TM predicts that the (010) surface of IrSbP (P21/c) (12.3 Å film) has an ionization potential of 4.91 eV.

MGGAC predicts that the (0 1 0) surface of LiAlSe2 (lithium aluminum diselenide) (Pna2_1, #33) (4.1 Å film) has an ionization potential of 6.71 eV.